r2SCAN+rVV10 gives an O atom (in CHO2; bonded to C; accepting 2 H bonds from O) of reacted HCOOH (split into CHO2 (on Hf) and H (on O)) on hydroxylated monoclinic HfO2(001), with 7.6 bridging OH per nm² (coverage 0.95 per nm²) (remark: other products may be lower) a bond length d(O-C) of 1.24 Å, a minimum H···A hydrogen-bond distance with this atom as acceptor A and O as donor of 1.59 Å and a height above the topmost non-hydrogen atom of the adsorbate-free surface of 2.0 Å. BEEF-vdW on rev-vdW-DF2 geometries gives an ordered monolayer of the phosphonic acid C8H19O3P (R-PO(OH)2 → RPO3H* + ½ H2, R = octyl) on clean Nb(110) (packing density 3.72 molecules/nm², 2 per supercell) (remark: this kind of calculation missed its lab check; such changes were mostly too negative) a ΔΦ of -1.91 eV. r2SCAN + transition-state theory with r2SCAN vibrations gives a surface Si vacancy on Si-terminated LaSi2(101) (ThSi2 structure) (surface atoms displaced to the lowest-energy structure found in the as-cut cell) (remark: this method missed its lab check on pure metals' adatoms; this form of the face wouldn't be stable in equilibrium) a log10 D of the defect itself, not weighted by its concentration, in cm²/s at 300 °C along [010] of -8.0. optB88-vdW//rev-vdW-DF2 predicts that the reaction Ru(dmbd)* → Ru* + dmbd* on Al/Ru-terminated RuAl(110) (dmbd: 2,3-dimethylbutadiene) (remark: this method puts whole depositions too far uphill) has a ΔE_rxn (species adsorbed separately) of 0.24 eV.